Simulation summary

ωB97X-D3(BJ) predicts that the reaction of WF$_{6}$ with HI to form WF$_{5}$I and HF in the gas phase has a ΔS of reaction at 1 bar and 298 K of 12.3 J/(mol K) and a ΔZPE_rxn of 5.1 kJ mol⁻¹.
ωB97X-D3(BJ) predicts that the gas-phase reaction WF6 + Si(NH2)(OSiH3)3 → W(NHSi(OSiH3)3)F5 + HF (second reactant: a molecular model of an amino group on oxide; surface modeled: silicon oxynitride) has a ΔS of reaction at 1 bar and 298 K of -33.2 J/(mol K) and a ΔZPE_rxn of -6.3 kJ mol⁻¹.
ωB97X-D3(BJ) gives the Ga(CH$_{2}$)(CH$_{3}$)$_{2}$ + CH$_{4}$ abstraction channel of the gas-phase Ga(CH$_{3}$)$_{3}$ + CH$_{3}$ reaction a ΔS of reaction at 1 bar and 298 K of -2.0 J/(mol K) and a ΔZPE_rxn of 6.7 kJ mol⁻¹.
ωB97X-D3(BJ) (ωB97X-V for some structures) gives the gas-phase oxidative addition Ru(PhEt) + SiH4 → RuH(PhEt)(SiH3) (PhEt: ethylbenzene) a ΔS of reaction at 1 bar and 298 K of -152.6 J/(mol K) and a ΔZPE_rxn of 9.9 kJ mol⁻¹.